ruthenium substituting for aluminum at the Σ9 (221)[1-10] symmetric tilt grain boundary in CsCl-type RuAl, one antisite atom per 0.80 nm² | GGA-PBEsol (remark: not checked against measurements) | solute binding energy at the most stable site relative to a substitutional site in bulk RuAl, negative if bound: -0.55 eV